r²SCAN with HSE06 band edges run on iron germanide in contact with indium phosphide (110) (remark: this method failed a lab check: a barrier's change between two contacts on one III–V crystal; this method failed a lab check: a barrier's change between two nitrides or other such compounds on Si or Ge) finished: n-type barrier height = 0.260 eV, p-type barrier height = 1.08 eV
r²SCAN+rVV10 with HSE06 band edges run on I4/mmm TaNi2(110) on R3m ZrCl2(0001) (remark: this method failed a lab check: a barrier's change between two metals on one substrate) finished: n-type barrier height = 0.935 eV, p-type barrier height = 0.433 eV
r²SCAN+rVV10 with HSE06 band edges run on I4/mmm Y2BiO2(103) on P-4m2 InGaP2(100) [zincblende (110)] (remark: this method failed a lab check: a barrier's change between two metals on one substrate) finished: n-type barrier height = 1.21 eV, p-type barrier height = 0.569 eV
r²SCAN+rVV10 with HSE06 band edges run on P63/mcm Nb5N6(10-12) on P41212 SiO2(100) (remark: this method failed a lab check: a barrier's change between two metals on one substrate) finished: n-type barrier height = 1.93 eV, p-type barrier height = 5.63 eV
r²SCAN with HSE06 band edges run on Mo on AlAs(001) (remark: this method failed a lab check: a barrier's change between two contacts on one III–V crystal; this method failed a lab check: a barrier's change between two nitrides or other such compounds on Si or Ge) finished: n-type barrier height = 0.837 eV, p-type barrier height = 1.16 eV
r²SCAN with HSE06 band edges run on Sn on CdTe(110) (remark: this method failed a lab check: a barrier's change between two contacts on one III–V crystal; this method failed a lab check: a barrier's change between two nitrides or other such compounds on Si or Ge) finished: n-type barrier height = 0.317 eV, p-type barrier height = 0.926 eV [observed: the interface of Sn with CdTe: conduction band offset 0.26 eV (in size, (111) face, alpha-Sn on CdTe(111), photoemission), valence band offset 1 eV (Sn's edge is the higher, Sn is alpha-Sn)]
r²SCAN+rVV10 with HSE06 band edges run on Fm-3m calcium(110) on a P6_3mc zinc oxide (11-20) substrate (remark: this method failed a lab check: a barrier's change between two metals on one substrate) finished: n-type barrier height = -0.221 eV, p-type barrier height = 2.74 eV
r²SCAN+rVV10 with HSE06 band edges run on Immm Nb3B4(001) on a R-3c chromia(01-12) substrate (remark: this method failed a lab check: a barrier's change between two metals on one substrate) finished: n-type barrier height = 1.58 eV, p-type barrier height = 2.97 eV
r²SCAN+rVV10 with HSE06 band edges run on chromium(110)/rhombohedral perovskite-type lanthanum aluminate (10−10) interface finished: n-type barrier height = 1.64 eV
r²SCAN+rVV10 with HSE06 band edges run on P6_3/mmc Ti2AlN(0001) on a 6H silicon carbide (10-10) substrate (remark: this method failed a lab check: a barrier's change between two metals on one substrate) finished: n-type barrier height = 1.31 eV, p-type barrier height = 1.61 eV
r²SCAN+rVV10 with HSE06 band edges run on single-layer gallium(II) sulfide/cobalt disilicide (110) interface (remark: this method failed a lab check: a barrier's change between two contacts, against spectra) finished: n-type barrier height = 0.690 eV, p-type barrier height = 2.58 eV
r²SCAN with HSE06 band edges run on dizirconium silicide in contact with germanium(110) finished: n-type barrier height = 0.562 eV, p-type barrier height = 0.0905 eV
r²SCAN+rVV10 with HSE06 band edges run on P6_3/mmc hafnium(0001) on a Fm-3m germanium telluride (111) substrate (remark: this method failed a lab check: a barrier's change between two metals on one substrate) finished: n-type barrier height = -0.0739 eV, p-type barrier height = 0.355 eV
r²SCAN+rVV10 with HSE06 band edges run on P63/mmc Mg(0001) on Fm-3m LaP(100) (remark: this method failed a lab check: a barrier's change between two metals on one substrate) finished: n-type barrier height = -0.458 eV, p-type barrier height = 0.532 eV
r²SCAN with HSE06 band edges run on CoAl on GaSb(001) (remark: this method failed a lab check: a barrier's change between two contacts on one III–V crystal; this method failed a lab check: a barrier's change between two nitrides or other such compounds on Si or Ge) finished: n-type barrier height = 0.342 eV, p-type barrier height = 0.196 eV
r²SCAN+rVV10 with HSE06 band edges run on tin(100)/rock salt-type lithium fluoride (001) interface finished: n-type barrier height = 6.26 eV
r²SCAN+rVV10 with HSE06 band edges run on single-layer phosphorene/osmium(0001) interface (remark: the sheet didn't stay whole; this method failed a lab check: a barrier's change between two contacts, against spectra) finished: n-type barrier height = 0.427 eV, p-type barrier height = 1.09 eV
r²SCAN+rVV10 with HSE06 band edges run on Fm-3m aluminum(100) on a Pnma lanthanum lutetium oxide (100) substrate (remark: this method failed a lab check: a barrier's change between two metals on one substrate) finished: n-type barrier height = 2.71 eV, p-type barrier height = 3.85 eV
r²SCAN+rVV10 with HSE06 band edges run on Im-3m niobium(110) on an I4mm BST50(100) [perovskite (110)] substrate (remark: this method failed a lab check: a barrier's change between two metals on one substrate) finished: n-type barrier height = 0.0731 eV, p-type barrier height = 3.23 eV
r²SCAN+rVV10 with HSE06 band edges run on Ag(001) on BaO(001) (rock salt structure) finished: n-type barrier height = 1.89 eV
r²SCAN+rVV10 with HSE06 band edges run on P6/mmm LaCu2(0001) on a Fm-3m lithium oxide (111) substrate (remark: this method failed a lab check: a barrier's change between two metals on one substrate) finished: n-type barrier height = 3.84 eV, p-type barrier height = 2.83 eV
r²SCAN+rVV10 with HSE06 band edges run on P4/mmm FeNi(100) on Fm-3m MgS(100), fit 2 (remark: this method failed a lab check: a barrier's change between two metals on one substrate) finished: n-type barrier height = 1.39 eV, p-type barrier height = 2.44 eV
r²SCAN+rVV10 with HSE06 band edges run on Pm-3n Nb3Pt(111) on a R-3m Ca2AsI(0001) substrate (remark: this method failed a lab check: a barrier's change between two metals on one substrate) finished: n-type barrier height = 1.05 eV, p-type barrier height = 1.05 eV
r²SCAN+rVV10 with HSE06 band edges run on single-layer titanium trisulfide/molybdenum(110) interface (remark: the sheet didn't stay whole; this method failed a lab check: a barrier's change between two contacts, against spectra) finished: n-type barrier height = -0.0743 eV, p-type barrier height = 1.19 eV
r²SCAN+rVV10 with HSE06 band edges run on single-layer antimony telluride/niobium(110) interface (remark: the sheet didn't stay whole; this method failed a lab check: a barrier's change between two contacts, against spectra) finished: n-type barrier height = 0.0276 eV, p-type barrier height = 0.706 eV
r²SCAN+rVV10 with HSE06 band edges run on P6/mmm YB2(11-20) on F-43m GaN(110) (remark: this method failed a lab check: a barrier's change between two metals on one substrate) finished: n-type barrier height = 0.490 eV, p-type barrier height = 2.51 eV
r²SCAN+rVV10 with HSE06 band edges run on Fm-3m titanium nitride (100) on a F-43m TiPtSn(110) substrate (remark: this method failed a lab check: a barrier's change between two metals on one substrate) finished: n-type barrier height = 0.915 eV, p-type barrier height = 0.291 eV
r²SCAN+rVV10 with HSE06 band edges run on R-3m PtCoO2(01-12) on a R-3m NaInSe2(10-14) substrate (remark: this method failed a lab check: a barrier's change between two metals on one substrate) finished: n-type barrier height = 0.392 eV, p-type barrier height = 1.39 eV
r²SCAN+rVV10 with HSE06 band edges run on monolayer GaSe on W(111) (remark: the sheet didn't stay whole; this method failed a lab check: a barrier's change between two contacts, against spectra) finished: n-type barrier height = 1.62 eV, p-type barrier height = 1.37 eV
r²SCAN+rVV10 with HSE06 band edges run on P4/mmm MnIr(110) on a P-3m1 CaCd2Sb2(0001) substrate (remark: this method failed a lab check: a barrier's change between two metals on one substrate) finished: n-type barrier height = 0.0825 eV, p-type barrier height = 0.497 eV
r²SCAN+rVV10 with HSE06 band edges run on Im-3m Ta(110) on Pnma GeS(100), fit 2 (remark: this method failed a lab check: a barrier's change between two metals on one substrate) finished: n-type barrier height = 0.919 eV, p-type barrier height = 0.770 eV
r²SCAN+rVV10 with HSE06 band edges run on Im-3m chromium(111) on a R-3m yttrium oxyfluoride (0001) substrate (remark: this method failed a lab check: a barrier's change between two metals on one substrate) finished: n-type barrier height = 2.19 eV, p-type barrier height = 4.47 eV